{"compound": "Ge3Sn", "space_group": "P3m1", "system": "H(i)⁰ defect, 32-atom cell, Ge-rich", "method": "SevenNet-l3i5+D3(BJ) (machine-learned potential)", "E_form [eV]": 0.74}
{"compound": "MoN4TaW2", "space_group": "P3m1", "system": "V(Ta)⁰ defect, 32-atom cell, from the pure elements", "method": "PET-OMat-S (machine-learned potential)", "E_form [eV]": 1.33}
{"compound": "NiTi2", "space_group": "Fm-3m", "system": "B(i)⁰ defect, 24-atom cell, Ni-rich", "method": "PET-OMat-S (machine-learned potential)", "E_form [eV]": -0.52}
{"compound": "C2SiTi4Zn", "space_group": "P-6m2", "system": "V(Ti)⁰ defect (site 2 of 2), 32-atom cell, from the pure elements", "method": "MACE-MPA-0 (machine-learned potential)", "E_form [eV]": 4.16}